Calculated properties

With DFT (r2SCAN), we obtain for the N interstitial in Nb5ZrC6 (C2/m, No. 12) a change of the cell's net moment with one N atom added of 0.00 μB.

Calculations on SrCaCrNbO6 (Pc) with DFT (r2SCAN) yield a shear modulus of 100 GPa and a Young's modulus of 252 GPa.